Computed values

Crystal & Space group & Case & Method & Remark & Principal ⁷³Ge hyperfine value (smallest in size) [MHz] & Principal ⁷³Ge hyperfine value (middle in size) [MHz] & Principal ⁷³Ge hyperfine value (largest in size) [MHz] \\
\hline
diamond-cubic Ge & - & Mg on a lattice site (Mg_Ge), at the measured lattice, charge -1, spin 1/2, about Cs symmetry, nucleus: Ge with 4 Ge at 2.45 Å, 3.88 Å from the atom with the most spin, mean of 2 alike & DFT-HSE06 & not fully relaxed; probably depends on the cell's size; sensitive to the k-mesh; the isotropic part lacks core polarization & -0.03 & 0.15 & -6.92 \\
α-quartz GeO2 & No. 152 & O vacancy adjacent to substitutional Y on the Ge site (V_O–Y_Ge), charge 0, spin 1/2, about C1 symmetry, nucleus: Ge with 3 O at 1.77 to 1.82 Å, with the most spin & DFT-HSE06 & this charge is never the stable one; the isotropic part lacks core polarization & -682 & -682 & -745 \\